DFT results

Task: estimate the r2SCAN+SOC result for a substitutional zirconium impurity at the yttrium site (ZrY) in LaY2In9 (space group P4/mmm) (sublattice concentration 1/4).
Answer: density of states within about 0.4 eV of the Fermi energy 0.413 states/eV per atom

Task: estimate the MS-PBEl result for the (0001) surface of CsMo3Te3 (space group P63/m) (11.4 Å film).
Answer: vacuum work function 4.06 eV

Task: estimate the PBEsol result for a substitutional lead impurity at the tin site (PbSn) in CoSn2 (space group I4/mcm) (sublattice concentration 1/16).
Answer: density of states within about 0.4 eV of the Fermi energy 0.556 states/eV per atom

Q: What does HSE06 give for GaAl4As2Sb3 (space group I-4m2)?
A: The enthalpy of formation is -0.36 eV per atom.

Q: What does WC give for a substitutional iron impurity at the manganese site (FeMn) in CaMnF6 (space group Fm-3m) (sublattice concentration 1/4)?
A: The total spin magnetic moment of the cell is 13 Bohr magnetons and the largest single-site spin moment (m_max) is 3.298 Bohr magnetons.

Task: estimate the r2SCAN+rVV10 result for a substitutional tantalum impurity at the strontium site (TaSr) in double perovskite Sr2AlNbO6 (sublattice concentration 1/8).
Answer: total spin magnetic moment of the cell 1 Bohr magnetons and largest single-site spin moment (m_max) 0.412 Bohr magnetons

Q: What does PBEsol give for the (001) La6CN2 surface (space group P-1) (film thickness 8.3 Å)?
A: The vacuum work function is 2.69 eV.

Q: What does PBEsol+DMFT give for La3MnGa3Ge2 (space group P-62m) (remark: not the ground state)?
A: The long-time d-shell moment in the paramagnet (maximum over sites) is 2.929 Bohr magnetons and the largest instantaneous d-shell magnetic moment is 3.230 Bohr magnetons.